Calculated properties

crystal, space group, method, remark, hole conductivity effective mass (directional harmonic mean) [m_0]
monoclinic BaO6Br2, "C2/c, no. 15", r²SCAN, doubtful, 4.542